First-principles data

Calculations on H<sub>2</sub>S/hydroxylated bixbyite Y<sub>2</sub>O<sub>3</sub>(111), bridging OH density 3.1 nm⁻² (coverage 0.52 per nm², intact) with r2SCAN+rVV10 (remark: at best metastable, as a reacted form is lower in r2SCAN+rVV10) yield a shortest bond from adsorbate S to surface Y of 3.51 Å, a shortest hydrogen bond (S-H···O, from the adsorbate's H to the acceptor) of 1.69 Å and a largest change in S-H bond length on adsorption of 0.070 Å.